Calculated properties

Ti on In's site with added H near the interface of amorphous HfO2 on amorphous In2O3, 3.0 Å into the amorphous In2O3 from interface 1 / HISS (remark: one site in one model; shallow levels aren't counted) / thermodynamically stable charge state with E$_{F}$ at the valence band maximum of amorphous In$_{2}$O$_{3}$ 4 e / equilibrium charge state at E$_{F}$ = E$_{C}$ in a-In$_{2}$O$_{3}$ 2 e